DFT results

compound & space group & theory & remark & enthalpy of mixing ΔH_mix from the F-43m end members CdTe and ZnTe [meV/atom] \\
\hline
ZnCdTe2 & P-4m2, #115 & AM05 & doubtful: it includes the strain energy of another functional's geometry & 11.44 \\